1. tetragonal Hf1 Pd1 Zn4(101) (P4/mmm, no. 123), 11.5 Å film: HSE06 calculated band gap 0.00 eV
2. trigonal Au1 Co2 Cu3 Sn6 (P312, no. 149): HSE06 calculated band gap 0.00 eV
3. hexagonal As1 Co2 Te2 (P6_3/mmc, no. 194): HSE06+D3(BJ) calculated band gap 0.00 eV
4. Mg3La4Co2 (P2/m), (110) surface, 9.9 Å film: r2SCAN calculated band gap 0.00 eV
5. monoclinic Al2 Cu4 Ni1(010) (Cm, no. 8), 7.1 Å film: HSEsol calculated band gap 0.00 eV
6. NaCa3Bi2H (Immm): TM calculated band gap 0.89 eV
7. monoclinic Al6 Co1 Ni1 Pt2 (Pm, no. 6): HSE06 calculated band gap 0.00 eV
8. orthorhombic ordered Ga0.5Al0.5N(010) (Pna2_1, no. 33), 6.3 Å film: PBEsol calculated band gap 2.30 eV